Simulation summary

reaction Al(Me-amd)(C2H5)* → Al(Me-amd)* + C2H5* on Al-terminated NiAl(100), Me-amd: N,N'-dimethylacetamidinate by r²SCAN+rVV10//rev-vdW-DF2 (remark: the same calculation in rev-vdW-DF2 missed its lab check; the barrier may be too low, as DFT didn't follow the whole path) → activation energy (E_a) relative to the adsorbed reactant state 1.10 eV
the reaction RhF6* → RhF5* + F* on Si-terminated MnP-type RhSi(011) (axes b < a < c) precovered with 3.8 N(CH3)2 per nm², 1.58 nm² cell by RPBE//rev-vdW-DF2 (remark: the layer rearranges into a higher form than its reference, and a lower one may exist) → activation energy (E_a) relative to the adsorbed reactant state 0.10 eV